- triclinic MgAuF₅ (space group P1̄, no. 2), neutral Au_Mg center, periodic cell with 28 atoms: DFT-HSE06 theoretical largest eigenvalue gap in the neighborhood of the Fermi level 2.340 eV, theoretical occupied-unoccupied gap 2.340 eV, net spin magnetic moment per cell 1 Bohr magnetons, max. atomic spin moment m_s 0.696 Bohr magnetons
- Ag2ZnSiS4 (space group Pc), Sb substituting for Si, 1 in 4: DD-RSH-CAM theoretical occupied-unoccupied gap 1.159 eV, net spin magnetic moment per cell 1 Bohr magnetons, max. atomic spin moment m_s 0.211 Bohr magnetons
- 6H-BaFeO₃, Mn_Fe center (site 2 of 2), site fraction 1/6: DFT-PBEsol ΔE_sub -1.06 eV
- MgIr2Sn2 (space group P2/c), Al substituting for Sn (4-fold site), 1 in 12: DFT-r2SCAN density of states N(E) averaged over approximately E_F ± 0.4 eV 0.359 states/eV per atom